DFT results

Compound; Symmetry; Case; Method; Remark; Result
reaction Rh(acac)(cod)* + O* → Rh(CH3C(O)CHC(CH2)O)(cod)* + OH* on Rh(100); -; acac: acetylacetonate, cod: 1,5-cyclooctadiene; RPBE//rev-vdW-DF2; "this method puts whole depositions too far uphill; a bond is so stretched that an adsorbate may be little more than its pieces"; reaction energy at infinite separation of the adsorbed species -0.50 eV
bare NiSi(010), in the setting Pnma, whose b is the shortest axis; -; "surface Ni atom (bonded to 4 Si, and to I and Ti of the adsorbate; 0.2 Å above the adsorbate-free surface's top heavy atom) beside reacted TiI4 (split into I2Ti (on Ni and Si), I (on Si) and I (on Ni)), coverage 0.89 per nm²"; r²SCAN+rVV10; "the thin slab distorts; the surface is metastable, as it has a lower form; other products may be lower"; "min. Ni-Si bond distance 2.28 Å; length of the longest nickel–silicon bond 2.38 Å; Ni(surface)-I(adsorbate) bond distance 2.64 Å; Ni(surface)-Ti(adsorbate) bond distance 2.77 Å"
amorphous InGaZnO_x (In/Ga/Zn molar ratio 4/1/1); -; O atom (bonded to 4 In at 2.11 to 2.53 Å), pristine structure from quench run 7; r²SCAN with semicore states; "such values missed their lab check; a learned potential made the glass"; ¹⁷O QCC (C_Q) 2.70 MHz
β-Si3N4(0001) at surface densities of 6.0 F nm⁻² and 6.0 NH nm⁻²; -; "etch step (*N)2SiF2 + CF4(g) → (*N)SiF3 + *N(CF3) (CF4 breaking the Si-N back bond; once the site has reacted with 1 HF; the site also has a dative bond to *NH2), 1.50 nm² supercell"; r²SCAN+rVV10; -; "equilibrium length of the product's new Si-F bond 1.64 Å; equilibrium length of the product's new N-C bond 1.42 Å"
bare Cu2O(111) slab; -; recoil ejection of Cu from the surface, Cu atom 1.23 Å below the topmost atom, with 1 Cu-O bond to the surface, recoil along the outward surface normal, 1.24 nm² cell, 0 K; r²SCAN molecular dynamics; "not checked against measurements; may be off, as the trajectory didn't conserve energy well"; estimated outward kinetic energy Ek retained by the copper atom after ejection by a recoil of 4.418 eV 0.09 eV
adsorbate-free Ru(0001); -; band of the rock of CH2 bonded to C and three Ru (one mode per cell) at the reacting site after the step ZnEt2 → ZnEt* + Et*, 1.0 nm² supercell; rev-vdW-DF2; "such values missed their lab check in r2SCAN+rVV10; the product may have lower forms"; harmonic wavenumber 595 cm^-1
an antiparallel bilayer of HfS2 sliding from AbC AcB to AbC BaC stacking; -; under a vertical pressure of 8 GPa, sites lettered from the bottom, anions in capitals; rev-vdW-DF2; not checked against measurements; peak interlayer shear stress τ_max 1150 MPa
the aqueous cleavage of the Si-N bond of Si(NHSiH3)2(NH2)-NHSiH3 (a cluster model of silicon nitride) by HO2⁻ (keeping its O-O bond); -; 3 further explicit waters, etchant at 1 mol/L, associative path; ωB97M-V/C-PCM//B3LYP-D4; "this method missed its lab check; ωB97M-V's Si-N barriers are far below those from measured etch rates"; "Gibbs free energy barrier at 25 °C (largest rise from the reactants or any preceding minimum) 57.1 kJ mol⁻¹; log10 of the pseudo-first-order Eyring rate constant per bond in s⁻¹ at 25 °C and 1 mol/L etchant 2.8"
Ta(CH3OH)(CH3O)(NH2)* → Ta(CH3O)(NH2)* + CH3OH* on TaN(10-11) (ε phase, N-term.); -; -; r²SCAN+rVV10//rev-vdW-DF2; this method puts whole depositions too far uphill; reaction energy at infinite separation of the adsorbed species -0.37 eV
CHC(C)CC adsorbed on Al/Ru-terminated RuAl(110); -; -; rev-vdW-DF2; -; "nearest surface Ru distance from adsorbate C 1.98 Å; nearest surface Al distance from adsorbate C 2.10 Å; longest C–C bond in the adsorbed species 1.52 Å; C-H bond length of the adsorbed species 1.10 Å"
monoclinic HfO2; -; defect pair of Nb at the Hf position and Ca at the Hf position (Nb_Hf–Ca_Hf), charge 0, spin 1/2, about C1 symmetry, nucleus: Hf with 7 O at 2.04 to 2.22 Å, 2.21 Å from the atom with the most spin; r²SCAN on HSE06 geometries; "this charge is never the stable one; the isotropic part lacks core polarization"; "¹⁷⁷Hf isotropic hyperfine parameter a_iso -15.1 MHz; axial part (A∥ − A_iso)/2 of the ¹⁷⁷Hf hyperfine tensor -0.63 MHz"
Al; No. 225; Br bound to a monovacancy, vacancy creation plus Br insertion beside 12 Al, HBr dissociating to supply Br and give off H2; RPBE on rescaled r²SCAN geometries; not checked against measurements; "E_sol (no ZPE) 2.60 eV; solution energy E_sol with r²SCAN ZPE 2.59 eV"
antipolar orthorhombic (Pbca) Hf0.5Zr0.5O2 with La on 6.25% of the cation sites, Ce on 3.12% of the cation sites and compensating vacancies on 1.56% of the O sites; -; stress-free, one quasi-random Zr15Hf14La2CeO63 cell; r²SCAN+rVV10; not checked against measurements; energy referenced to the polar Pca21 structure -7.1 meV per formula unit
amorphous InGaZnO_x (In/Ga/Zn molar ratio 2/1/3); -; "O atom (bonded to 2 In and 2 Zn; 3.80 Å from the defect) at an O vacancy (charge +2; the missing O was bonded to 3 In and 1 Zn; nearest metals In at 2.1 Å, In at 2.4 Å, In at 2.7 Å, Zn at 2.8 Å and Zn at 3.4 Å)"; HSE06 on r²SCAN geometries; "such values missed their lab check; a learned potential made the glass; includes a lasting rearrangement of the glass"; ¹⁷O QCC (C_Q) -2.76 MHz
bare Re(0001) substrate; -; ordered monolayer of the thiol C12H26S (R-SH → RS* + ½ H2, R = dodecyl), 3.81 × 10¹⁴ molecules/cm², 1 per cell; optB88-vdW on rev-vdW-DF2 geometries; "this kind of calculation missed its lab check; such changes were mostly too negative; noisy by about 0.05 eV"; coating-induced work function change -1.67 eV
otherwise H-covered Si(111); -; "band of the Si-Si stretch of SiH2 bonded to Cl and Si (mixed with the motion of the slab's own bonds; one mode per cell) at the reacting site after the step SiH2Cl2(g) → SiH2Cl* + Cl* (at two neighbouring top atoms (bare Si and bare Si)), 1.2 nm² cell"; r²SCAN+rVV10; "the product may have lower forms; less sure, as it couples to atoms that were held"; "harmonic wavenumber 446 cm^-1; harmonic band position after H → D exchange 437 cm^-1"
the aqueous cleavage of the Si-N bond of Si(OH)F2-NHSiH3 (a cluster model of silicon nitride) by H2F3⁻; -; 3 further explicit waters, etchant at 1 mol/L, associative path; ωB97M-V/SMD//B3LYP-D4; this method missed its lab check; "Gibbs free energy of association of the separated reactants into the reactant complex at 25 °C 15.3 kJ mol⁻¹; Gibbs free energy of the first transition state (Si-F bond formation) relative to the separated reactants at 25 °C 23.9 kJ mol⁻¹; free energy of intermediate 1 (adduct) at 25 °C with respect to the separated reactants 0.4 kJ mol⁻¹; G_rel of the 2nd TS (2 H transfers, T = 25 °C, zero at isolated reactants) 10.5 kJ mol⁻¹; ΔG(IM2) relative to isolated reactants (adduct, T = 25 °C) -20.3 kJ mol⁻¹; ΔGPC relative to isolated reactants (T = 25 °C) -57.0 kJ mol⁻¹"
h-BN; No. 194; defect pair of Si at the B position and a B antisite on the N site (Si_B–B_N), at the measured lattice, charge -1, atom: B with 2 B at 1.60 Å and 1 Si at 1.75 Å, part of the defect; r²SCAN ΔSCF; such values missed their lab check, which had only other elements; "B 1s core-level shift (CLS) referenced to the ideal bulk crystal -6.44 eV; initial-state component of the boron 1s XPS chemical shift, referenced to the defect-free host -5.22 eV; final-state contribution to the B 1s core-level shift relative to the perfect crystal -1.22 eV"
indium zinc oxide (amorphous, 1 In per 5 Zn); -; Zn atom (bonded to 4 O at 1.91 to 2.01 Å) (the higher in coupling of 2 such), pristine structure from quench run 3; LAK on r²SCAN geometries; "such values missed their lab check; a learned potential made the glass"; C_Q(⁶⁷Zn) 19.2 MHz
rutile SnO2; P42/mnm; Be on Sn's site, charge -2, Be relaxed off the site, no free-carrier scattering, 1e20 defects/cm³, averaged over directions; PBEsol (partly with r²SCAN force constants) + T-matrix and Boltzmann transport; "the same calculation in r2SCAN missed its lab check on dopants that give free carriers; the defect's scattering is probably a little low"; lattice thermal conductivity at 300 K with defect scattering from force-constant changes only 21.1 W/m-K
alpha-quartz SiO2; -; defect pair of the H interstitial and S at the O position (H_i–S_O), ground-state configuration in each charge state; r2SCAN; not checked against measurements; "relaxation volume at charge -1, Fermi level at the top of the valence band 36.1 Å3; relaxation volume at charge -1, Fermi level at the bottom of the conduction band 21.2 Å3; strain derivative of the defect formation energy, dE_f/dε, for biaxial tension in the (001) plane, q = -1, EF at the VBM -153 meV/%; strain derivative of the defect formation energy for uniaxial stress along [100] (tensile strain positive), charge state -1, EF at the VBM, minimum over defect orientations -80 meV/%; max. dE_f/dε over orientations (uniaxial stress ∥ [100], tensile ε > 0, q = -1, EF = E_VBM) -34 meV/%"
OsAl; No. 221; vacancy-mediated migration of Ta, starting pair Ta_Os–V_Os, lowest pair with Ta at Al's site, elemental or spontaneous-vacancy rich limits, no competing compounds; RPBE on r²SCAN geometries; "the same calculation in r2SCAN missed its lab check; an upper bound; diffusion in real samples may be far faster"; "Os-rich activation energy for diffusion via equilibrium vacancies 3.72 eV; Al-rich activation energy for diffusion via equilibrium vacancies 2.99 eV"
amorphous InGaZnO_x (In/Ga/Zn molar ratio 4/2/3); -; "In atom (bonded to 5 O; 3.46 Å from the defect) at an O vacancy (charge 0; the missing O was bonded to 2 In and 1 Zn; nearest metals In at 1.8 Å, Zn at 2.0 Å, In at 2.1 Å, In at 3.5 Å and Ga at 3.5 Å)"; LAK on r²SCAN geometries; "such values missed their lab check, which had only other elements; a learned potential made the glass"; quadrupole coupling constant C_Q of ¹¹⁵In 259 MHz
4H-SiC; No. 186; defect pair of Mg at the Si position and Mg at the Si position (Mg_Si–Mg_Si), 4H polytype, charge +1, spin 5/2, on the hexagonal site of Si and the quasi-cubic site of Si, about Cs symmetry, nucleus: Mg with 4 C at 2.08 to 2.13 Å, part of the defect, 2.08 Å from the atom with the most spin, mean of 2 alike; r²SCAN on HSE06 geometries; -; "magnesium-25 quadrupole coupling constant eQV_zz/h -5.56 MHz; site spin magnetisation (Voronoi-cell integration) 0.128 electrons"